Computed values

Within r²SCAN, a C dangling bond (backed by three Si, a C adatom over a second-layer C) with N in place of the C near the interface of SiO2 on the polar faces of 4H-SiC (0.4 Å from interface 1 on the amorphous SiO2 side, Si-face (0001) 4H-SiC/SiO2 interface) (remark: one site in one model; shallow levels aren't counted; includes a wider rearrangement of the stack) is found to have a lowest-formation-energy charge state with the Fermi level at the valence band edge of 4H-SiC of 2 e and a thermodynamically stable charge state with the Fermi level at the 4H-SiC CBM of -1 e.